{"compound": "HfZrO4", "space_group": "Pc", "system": "Mn on Hf's site, net spin 3 μB at charge 0 and 4 μB at charge -1", "method": "r2SCAN", "remark": "from an extrapolated curve; such barriers missed their lab check, and real ones can be far lower", "Eb,n (classical, CC diagram, q = 0 before capture) [eV]": 0.41}
{"compound": "Ir_3/β-Si3N4(10-10) with surface NH2 and NH densities of 4.5 and 4.5 nm⁻², respectively", "system": "lowest-energy non-flat-lying structure", "method": "r2SCAN+rVV10", "remark": "may include a change of the surface itself", "minimum Ir–Ir distance within the cluster [angstrom]": 2.30, "minimum distance to surface N atoms [angstrom]": 2.15, "cluster charge by Bader (QTAIM) partitioning [e]": -0.27, "ms of the cluster (Hirshfeld, net) [μB]": 2.9, "cluster–support adhesion energy, E_adh (gas-phase cluster fixed in the adsorbed geometry as reference, positive for binding) [eV]": 4.52}
{"compound": "a-InGaZnO (In:Ga:Zn = 10:1:1)", "system": "O atom (neighbours Ga at 1.89 Å (which has 4 O), Zn at 2.17 Å (4 O), In at 2.18 Å (5 O), In at 2.32 Å (5 O); 2.42 Å from the defect) at an O vacancy (charge +2; the missing O was bonded to 2 In, 1 Ga and 1 Zn; nearest metals Zn at 1.9 Å, In at 2.3 Å, In at 2.5 Å, Ga at 2.5 Å and Ga at 3.6 Å), smeared by 1 eV, energy axis anchored to the peak position measured for ZnO", "method": "LAK with a full core hole on r2SCAN geometries", "remark": "such values missed their lab check; a learned potential made the glass", "O K-edge absorption onset at a cross section of 0.25 Mb [eV]": 531.48, "centroid energy of the O K-edge absorption spectrum between 528 and 548 eV [eV]": 538.23, "O K-edge XANES peak energy (peak 1 of 3) [eV]": 534.0, "photon energy of O K-edge absorption peak 2 of 3 [eV]": 537.3, "E_peak (O K-edge absorption, peak 3 of 3) [eV]": 540.1}
{"compound": "monoclinic hafnium(IV) oxide", "system": "nearest-neighbor H_{i}–Y_{Hf} pair, charge 0, C1 symmetry, local vibrational mode: the highest of 2, mainly a stretch of O-H", "method": "r2SCAN", "vibrational frequency in the harmonic approximation [cm⁻¹]": 3521, "wavenumber ν̃ in the harmonic approximation for ²H on the defect's H site [cm⁻¹]": 2559, "harmonic vibrational frequency with ¹⁸O substituted for ¹⁶O at an O site 0.98 Å from the defect H atom [cm⁻¹]": 3510}
{"compound": "antipolar orthorhombic (Pbca) HfO2 with La on 3.12% of the cation sites and F on 1.56% of the anion sites", "system": "stress-free, one quasi-random Hf31LaO63F cell", "method": "PBEsol", "remark": "not checked against measurements", "smallest of the three pseudocubic lattice parameters [angstrom]": 5.016, "length of the middle pseudocubic axis [angstrom]": 5.069, "longest edge of the pseudocubic cell [angstrom]": 5.231}
{"compound": "H/Ru(0001) with 15.9 H atoms nm⁻² adsorbed on the originally clean surface", "system": "0.76 nm^2 surface supercell", "method": "r2SCAN+rVV10", "q_Ru from Bader analysis before modification, averaged over surface Ru that will bond to 3 added H [e]": -0.06, "Q_Bader (mean, after modification) of surface Ru bonded to 3 added H [e]": 0.22, "mean Ru–Ru back-bond length before modification, for back bonds that stay intact, surface Ru bonded to 3 of the added H [angstrom]": 2.656, "mean d(Ru–Ru) of intact back bonds, post-modification, surface Ru with 3 added H [angstrom]": 2.670}
{"compound": "amorphous InGaZnO4 of low density (4.75 g/cm³)", "system": "O atom (of a hydroxyl; neighbours Ga at 1.87 Å (which has 4 O), In at 2.19 Å (6 O), In at 2.60 Å (5 O); H at 0.993 Å; 0.99 Å from the defect) at interstitial H (charge +1; as a hydroxyl; nearest metals Ga at 2.3 Å, Ga at 2.6 Å, In at 2.7 Å, Ga at 2.9 Å and Ga at 3.1 Å)", "method": "r2SCAN", "remark": "not checked against measurements; a learned potential made the glass; includes a lasting rearrangement of the glass; without the cell's charged background, about 0.2 eV higher per unit of positive charge; with the core hole its sign may differ", "O 1s XPS binding energy shift (initial-state approximation) referenced to the mean of all O sites in the defect-free film [eV]": 1.01, "O 1s binding energy shift without final-state effects, relative to the same atom in the absence of the defect [eV]": 1.12}
{"compound": "gas-phase dissociation S(OH)(OEt)⁺ → S(OH)⁺ + OEt", "method": "ωB97M-V//ωB97X-D3(BJ)", "remark": "not checked against measurements; a structure keeps a stray imaginary mode", "reaction energy for dissociation at 0 K [eV]": 3.89}
{"compound": "gas-phase dissociative ionization e⁻ + PH2(OSiMe3) → PH2 + OSiMe3⁺ (rearranged) + 2 e⁻", "method": "PBE0-D3(BJ)//ωB97X-D3(BJ)", "remark": "not checked against measurements", "thermodynamic threshold energy at 0 K [eV]": 9.83}
{"compound": "α-cristobalite SiO2(101) with 4.9 Q³ silanols/nm²", "system": "Hf atom (in C2H8AlHfO3; bonded to 3 O, and to 2 O of the surface) of the adsorbed product of the step Hf-O-H* + AlMe3 → Hf-O-AlMe2* + CH4 (earlier: HfCl4 binds at O-H and loses Cl as HCl, then H2O replaces the grafted group's Cl with OH, releasing HCl (three times)), coverage 0.61 × 10¹⁴ cm⁻²", "method": "r2SCAN ΔSCF on r2SCAN+rVV10 geometries", "remark": "not checked against measurements; the product may have lower forms; less sure for a transition metal in a compound", "ΔBE(Hf 4f7/2) vs. gas-phase HfCl4 (reference Hf bonded to 4 Cl) [eV]": -1.34, "Hf 4f7/2 binding-energy shift excluding final-state relaxation, relative to Hf coordinated to 4 Cl in gaseous HfCl4 [eV]": -1.05, "final-state effect on the Hf 4f7/2 core-electron binding energy shift from Hf bonded to 4 Cl in gaseous HfCl4 [eV]": -0.29}
{"compound": "amorphous HfF4", "system": "reaction Hf(OCH3)* + F* + Si(CH3)3(OCH3)(g) → Hf(OCH3)2* + SiF(CH3)3(g) at a top Hf atom (originally bonded to 6 F), 1.39 nm² cell", "method": "rev-vdW-DF2//r2SCAN+rVV10", "remark": "not checked against measurements; one site of one small amorphous model", "energy of reaction for ligand uptake [eV]": -0.45}
{"compound": "pristine molybdenum (110) substrate", "system": "C atom (in C5H5; bonded to H and 2 C, and to Mo of the surface) of the adsorbed product of the step RuCp2 → Ru(C5H5)* + C5H5*, coverage 0.89 × 10¹⁴ cm⁻²", "method": "r2SCAN ΔSCF on r2SCAN+rVV10 geometries", "remark": "its lab check passed, but had no case like this; the product may have lower forms", "binding energy Eb of the carbon 1s level with respect to the Fermi energy after calibration to one experimental line [eV]": 284.05}
{"compound": "freestanding 6-cation-layer (001) slab cleaved from bulk C2/m β-Ga2O3", "system": "indexed on a 12.2 × 3.0 × 5.8 Å cell, 2×1 cell, with 1 × (3 O replaced by 2 N) on each face per 37 Å² cell", "method": "r2SCAN+rVV10", "remark": "not checked against measurements", "⟨dM–N⟩ for surface μ_3-N [angstrom]": 1.88, "avg. Bader charge of surface N (CN = 3) [e]": -1.48, "⟨dM–O⟩ for surface μ_2-O [angstrom]": 1.83, "avg. Bader charge of surface O (CN = 2) [e]": -1.20, "⟨dM–O⟩ for surface μ_3-O [angstrom]": 1.92, "avg. Bader charge of surface O (CN = 3) [e]": -1.30}
{"compound": "reaction HCl* → Cl* + H* on N-terminated ε-TaN(10-11)", "method": "RPBE//rev-vdW-DF2", "remark": "no saddle, as the path falls straight to the products; a reactant or product has no intact minimum", "peak energy of the proposed reaction pathway with respect to the gaseous reactant [eV]": -0.39}
{"compound": "loss of one H atom from adsorbed CH3CH(CH)CH3 to the Al/Ni-terminated NiAl(110) surface, leaving CH3CH(C)CH3* and H*", "method": "rev-vdW-DF2", "transition-state C–H bond length for the bond being broken [angstrom]": 1.59, "rigid-slab imaginary frequency at the first-order saddle point, given as a positive number [cm⁻¹]": 721, "net adsorbate charge at the transition state from Bader analysis [e]": -1.16, "E_ZPE(TS) − E_ZPE(IS) [eV]": -0.12}
{"compound": "the gas-phase reaction Zr(NMe2)3(NiPr2) → Zr(NHiPr)(NMe2)3 + propene", "method": "ωB97M(2)//PBE0-D3(BJ)", "remark": "not checked against measurements", "enthalpy of activation, ΔH‡, at T = 298 K for one step [kJ mol⁻¹]": 277.4}